formula	method	work per unit area to separate the interface into two free surfaces [J m⁻²]	shortest nearest-neighbour distance across the interface [Å]	interface dipole potential step ΔV [eV]
tetragonal LaCuOSe(101) on top of rhombohedral KNdTe2(0001)	r2SCAN+rVV10	0.92	2.78	0.83